When Ra2AuI3(1 0 0) (P2_1/m, #11) is calculated with r²SCAN+rVV10, the surface energy is 0.3 J/m².
When Ti2Sb3S4 (P2_1/m, #11) is calculated with r²SCAN+D4, the density is 4.65 g/cm³, the energy above competing phases is 36 meV/atom and the states at Fermi level is 0.26 per eV per atom.